Within DFT-r2SCAN, Ca3Ni6IrB2 (R-3m, No. 166) is found to have an average QTAIM atomic volume of Ca of 12.4 Å³, an average QTAIM atomic volume of Ni of 14.0 Å³, an average QTAIM atomic volume of Ir of 24.4 Å³ and an average QTAIM atomic volume of B of 8.0 Å³.

Ag2SeCl (P21/c, No. 14) was studied in DFT-r2SCAN, where its average QTAIM atomic volume of Ag equals 20.2 Å³, its average QTAIM atomic volume of Se equals 24.4 Å³ and its average QTAIM atomic volume of Cl equals 24.8 Å³.